Calculated properties

Q: What does DD-PBE0 on HSE06 geometries give for a complex of a S-for-O substitution and a Na interstitial (S_O–Na_i) in alpha-quartz SiO2 (charge 0, spin 1/2, about C1 symmetry, nucleus: Si with 4 O at 1.59 to 1.62 Å, 3.14 Å from the atom with the most spin) (remark: the isotropic part lacks core polarization)?
A: The ²⁹Si a_iso is -41.0 MHz and the axial component b of the ²⁹Si hyperfine tensor (A∥ = a + 2b) is -2.73 MHz.